- ScHO2 in Cmc2_1, No. 36, freestanding sheet, 1 layer thick: rev-vdW-DF2 hole mass (harmonic mean over directions) 0.783 m_e
- ZnMg5Hg2S4Se4 in P1, No. 1: DFT (PBE) hole mass (harmonic mean over directions) 0.420 m_e, energy of mixing from HgZn3S2Se2 and HgMg3S2Se2 in the Cm structure 8.691 meV/atom
- PbO (plumbous oxide) in Pmn2_1, No. 31: DFT-LDA hole mass (harmonic mean over directions) 3.008 m_e
- HgCd3STe2Se in Cm, No. 8: r2SCAN meta-GGA hole mass (harmonic mean over directions) 0.166 m_e, shear modulus (Hill average) 14.13 GPa, Young's modulus (Hill average) 38.44 GPa, highest zone-centre vibration of the computed cell 245.8 cm⁻¹, Poisson's ratio (Hill average) 0.360, longitudinal speed of sound in a polycrystal 3.276 km/s
- GaAl2In3N6 in P31m, No. 157: DFT (PBE) hole mass (harmonic mean over directions) 0.352 m_e
- WMoTe4 in Pmma, sheet, 1 layer: DFT-LDA hole mass (harmonic mean over directions) 0.550 m_e
- MoW2S5Se in Cm, No. 8: rev-vdW-DF2 hole mass (harmonic mean over directions) 0.656 m_e
- BiSb3O4Br4 in I4mm, No. 107: PBE+D3(BJ) hole mass (harmonic mean over directions) 0.897 m_e, highest zone-centre vibration of the computed cell 489.8 cm⁻¹, energy of mixing from BiOBr and SbOBr in the P4/nmm structure -6.445 meV/atom
- Zr3S4Se2 in C2/m: PBE+D3(BJ) hole mass (harmonic mean over directions) 0.560 m_e
- AlGaB2N4 in P3m1, No. 156: DFT (PBE) hole mass (harmonic mean over directions) 0.806 m_e, shear modulus (Hill average) 129.5 GPa, Young's modulus (Hill average) 328.2 GPa, elastic constant C11 385.7 GPa, elastic constant C12 161.9 GPa
- SrBaF2I2 in P2_1/m, No. 11: DFT (PBEsol) (remark: doubtful) hole mass (harmonic mean over directions) 1.074 m_e
- In4Ca4Sb3As in R3m, No. 160: DFT (PBEsol) hole mass (harmonic mean over directions) 0.487 m_e, shear modulus (Hill average) 24.24 GPa, Young's modulus (Hill average) 60.51 GPa, elastic constant C11 67.12 GPa, elastic constant C12 24.24 GPa, elastic constant C13 26.17 GPa
- ZnSnO3 (zinc tin trioxide) in C2/m, No. 12: SCAN (remark: doubtful) hole mass (harmonic mean over directions) 1.607 m_e
- GaInSeTe in R3m, No. 160, freestanding sheet, 2 ML: PBE+D3(BJ) hole mass (harmonic mean over directions) 0.225 m_e
- γ-indium(II) selenide in R3m, No. 160, freestanding sheet, 3 ML: optB88-vdW hole mass (harmonic mean over directions) 2.171 m_e
- Al3Mg6BS12 in Pm, No. 6: DFT (PBE) (remark: doubtful) hole mass (harmonic mean over directions) 1.172 m_e
- S in P3121: PBE+D3(BJ) hole mass (harmonic mean over directions) 0.811 m_e
- Pb8SeS7, freestanding sheet: optB88-vdW hole mass (harmonic mean over directions) 0.195 m_e
- SnGeSi4 in Imm2, No. 44: DFT (PBEsol) (remark: doubtful: the gap is so narrow that the bands may be inverted) hole mass (harmonic mean over directions) 0.153 m_e
- rhombohedral bismuth triselenide, freestanding sheet, 1 layer thick: PBE+D3(BJ) hole mass (harmonic mean over directions) 0.686 m_e
- 1T-hafnium(IV) sulfide, freestanding sheet, 3 ML: optB86b-vdW hole mass (harmonic mean over directions) 0.262 m_e
- Sn3ZnO4 in Amm2: PBE+D3(BJ) hole mass (harmonic mean over directions) 0.778 m_e, shear modulus (Hill average) 20.64 GPa, Young's modulus (Hill average) 51.69 GPa, Poisson's ratio (Hill average) 0.252
- Zn4Te3Se in P-43m: PBE+U hole mass (harmonic mean over directions) 0.189 m_e, shear modulus (Hill average) 22.89 GPa, Young's modulus (Hill average) 58.80 GPa, highest zone-centre vibration of the computed cell 180.0 cm⁻¹, energy of mixing from ZnSe and ZnTe in the F-43m structure 15.80 meV/atom
- TiZrHfSiO8 in P2, No. 3: r2SCAN meta-GGA (remark: doubtful) hole mass (harmonic mean over directions) 2.803 m_e
- Cd6Te2S3Se in Cm, No. 8: vdW-DF hole mass (harmonic mean over directions) 0.193 m_e, energy of mixing from Cd6S5Se and Cd6Te5Se in the Cm structure 19.00 meV/atom
- HfSSe in P3m1, No. 156: DFT-LDA hole mass (harmonic mean over directions) 0.255 m_e
- InAlSc2N4 in Pmm2, No. 25: DFT (PBE) (remark: doubtful) hole mass (harmonic mean over directions) 0.613 m_e
- LuYO3 in C2/m, No. 12: r2SCAN+D3(BJ)-ATM hole mass (harmonic mean over directions) 0.988 m_e
- PbSnSi2O8 in Pm, No. 6: DFT (PBE) hole mass (harmonic mean over directions) 2.639 m_e
- Sn4Sr3BaO12 in Pmm2, No. 25: AM05 (remark: doubtful) hole mass (harmonic mean over directions) 1.671 m_e
- BiSbTe3 in P2_1/m, No. 11, freestanding sheet, 2 ML: PBEsol+D3 hole mass (harmonic mean over directions) 0.203 m_e
- Al2GaAsSb2 in P3m1, No. 156: LAK hole mass (harmonic mean over directions) 0.157 m_e